## pristine α-Al2O3(0001), surface Al atom (bonded to 5 O; 0.7 Å below the adsorbate-free surface's top heavy atom) beside reacted GaMe3 (split into CH3Ga (on O) and 2 × CH3 (on Al)), θ = 0.73 nm⁻²
PBEsol ΔSCF on r2SCAN+rVV10 geometries results
remark: its lab check passed, but had no case like this; other products may be lower
Al 2p3/2 core-level shift with respect to the substrate line: -0.04 eV

## pristine NiAl (110) facet, surface Al atom (bonded to 6 Ni and 4 Al, and to C of the adsorbate; level with the adsorbate-free surface's top heavy atom; one of 2 alike) beside reacted CF2 (split into CF (on Al and Ni) and F (on Al)), θ = 1.08 nm⁻²
RPBE ΔSCF on r2SCAN+rVV10 geometries results
remark: its lab check passed, but had no case like this; other products may be lower
Al 2p3/2 core-level shift with respect to the substrate line: 0.05 eV